DFT results

According to HSE06 hybrid DFT, Sr3La4Se8 (C2/m) has a theoretical band gap of 0.00 eV.
At the r2SCAN meta-GGA level, Zr2TiAgC (P4/mmm, tetragonal) shows a plasma frequency of 3.39 eV, a rms Fermi velocity of 3.82 ×10⁵ m/s, a resistivity times mean free path of 17.1 ×10⁻¹⁶ Ω m², a lowest plasma frequency of 3.10 eV, a highest plasma frequency of 3.52 eV and a resistivity times mean free path along best axis of 16.4 ×10⁻¹⁶ Ω m².
According to r2SCAN meta-GGA, Y2AlSe (Cmcm, orthorhombic) has a volume of 24.6 Å³/atom.
According to r2SCAN meta-GGA, MgCuGa (P-62m, hexagonal) has a quadrupole coupling size (Ga) of 24.4 MHz and a highest NQR line (Ga) of 12.3 MHz.
At the r2SCAN+rVV10 shifted to the HSE06 gap level, ZrSeSBr2 (P-1, triclinic) shows a theoretical onset above band gap of 0.18 eV, an onset of direct absorption at 10 per μm of 3.51 eV, a direct absorption at 589 nm of 0.00 per μm and an efficiency of an ideal solar cell 0.5 μm thick by direct absorption of 14.5 %.
According to r2SCAN meta-GGA, YbCu4Al8 (I4/mmm, tetragonal) has a mean Bader charge (Yb) of 1.26 e, a mean Bader charge (Cu) of -1.51 e and a mean Bader charge (Al) of 0.60 e.
At the r2SCAN meta-GGA level, Li2AgIrCl8 (P-1, triclinic) shows a formation energy of -1.06 eV/atom.
According to HSE06 hybrid DFT, Ba2CuCl6 (P2_1/c, monoclinic) has a theoretical band gap of 2.88 eV.